Calculated properties

| Crystal | Space group | Case | Method | Remark | Largest spin moment on one atom [μB] |
|---|---|---|---|---|---|
| Na3HoCl6 (010) surface | P21/c | 3.6 Å slab | DFT-PBEsol | - | 3.744 |
| Ba3VO5 | I4/mcm | - | r2SCAN+D3(BJ) | - | 0.756 |
| Li3VOF5 | P1 | - | LDA+U | - | 0.996 |
| Ni3AuC | Pm-3m | - | vdW-DF-cx | doubtful: the smearing may have much effect on the result | 0.000 |